Task: estimate the GGA-PBEsol result for ordered CdS0.6Se0.4 (R3m, no. 160).
Answer: electron band mass 0.08 m0